According to r²SCAN+rVV10//rev-vdW-DF2, SiH3CH3(ads) → SiH2CH3(ads) + H(ads) on Si-terminated CoSi2(111), CH3-precovered at 5.4 nm⁻² (cell cross-section 1.12 nm^2) (remark: the same calculation in rev-vdW-DF2 missed its lab check on clean surfaces' barriers; the surface itself rearranges; DFT didn't follow the whole path; it binds differently on the clean surface) has an energy of the transition state less that on the clean surface, both relative to the gas of 0.35 eV.

According to RPBE//rev-vdW-DF2, the reaction MoO2F2* → MoOF2* + O* on Mo(110) precovered with 3.6 C2H5 per nm² (1.12 nm² cell) (remark: the layer rearranges into a higher form than its reference, and a lower one may exist; the clean surface was searched harder than the layer) has an energy of the transition state less that on the clean surface, both relative to the gas of 0.48 eV.

At the rev-vdW-DF2 level, the C54-TiSi2(111) surface step TiCl4(a) → TiCl3(a) + Cl(a) (Si-terminated, 8.8 CH3/nm² preadsorbed) (cell cross-section 1.36 nm^2) (remark: this method missed its lab check on clean surfaces' barriers; the surface itself rearranges; may include a further rebuilding of the surface; it binds differently on the clean surface) shows an energy of the transition state less that on the clean surface, both relative to the gas of 1.65 eV.

At the optB88-vdW//rev-vdW-DF2 level, the reaction (CH3)2NNH2* → N(CH3)2* + NH2* on Ru(0001) precovered with 2.5 acac per nm² (1.59 nm² cell, acac: acetylacetonate) (remark: the same calculation in rev-vdW-DF2 missed its lab check on clean surfaces' barriers; the clean surface's cell may differ in width) shows an energy of the transition state less that on the clean surface, both relative to the gas of 0.57 eV.

At the optB88-vdW//rev-vdW-DF2 level, the reaction Rh(acac)3* + O* → Rh(CH3C(O)CHC(CH2)O)(acac)2* + OH* on Rh(211) precovered with 5.6 O per nm² (1.78 nm² cell, acac: acetylacetonate) (remark: the same calculation in rev-vdW-DF2 missed its lab check on clean surfaces' barriers; the clean surface's cell may differ in width) shows an energy of the transition state less that on the clean surface, both relative to the gas of 1.79 eV.

According to r²SCAN+rVV10//rev-vdW-DF2, the reaction Ni(tmeda)Cl2* + H* → Ni(tmeda)Cl* + HCl* on Ni/Si-terminated NiSi(111) precovered with 2.6 H per nm² (1.54 nm² cell, tmeda: tetramethylethylenediamine) (remark: the same calculation in rev-vdW-DF2 missed its lab check on clean surfaces' barriers; it binds differently on the clean surface; the clean surface's cell may differ in width; the clean surface's value is doubtful) has an energy of the transition state less that on the clean surface, both relative to the gas of 0.84 eV.

At the rev-vdW-DF2 level, dissociation of adsorbed H2 into 2 adsorbed H atoms on Ir(111) at a N precoverage of 5.8 nm⁻² (cell cross-section 1.03 nm^2) (remark: this method missed its lab check on clean surfaces' barriers; the saddle is mainly another motion than the bond's breaking; the clean surface's value is doubtful) shows an energy of the transition state less that on the clean surface, both relative to the gas of -0.06 eV.